DFT results

Calculations on LiCr(TeO3)2 (P3, trigonal) with r2SCAN+U, with HSE06's ε∞ yield a maximum longitudinal piezoelectric voltage coefficient of 203.0 mV m/N, a maximum thickness-extensional electromechanical coupling k_t² of 26.4 %, a highest piezoelectric coupling k² for thickness-shear vibration of 35.7 % and a (e31,f²/ε)_max of 11.9 GPa.